According to r2SCAN+rVV10, F-substituted a-Al₂O₃ (initially bare, 5.4 O nm⁻² replaced, 2 F for each) (1.11 nm² cell) (remark: a rebuilt layer, which a real surface needn't reach; one patch of a glass that a learned potential made; the slab may be too thin) has a highest occupied level of the slab's upper half (relative to vacuum) of -9.06 eV and a lowest unoccupied level of the slab's upper half (relative to vacuum) of -3.46 eV.